Calculated properties

Q: What does r2SCAN+rVV10 give for RuCp2 adsorbed on hydroxylated monoclinic ZrO2(001), with 7.5 bridging OH per nm² (coverage 0.93 per nm², intact)?
A: The smallest interatomic distance between non-bonded adsorbate Ru and surface H atoms is 2.61 Å and the largest change in Ru-C bond length on adsorption is 0.024 Å.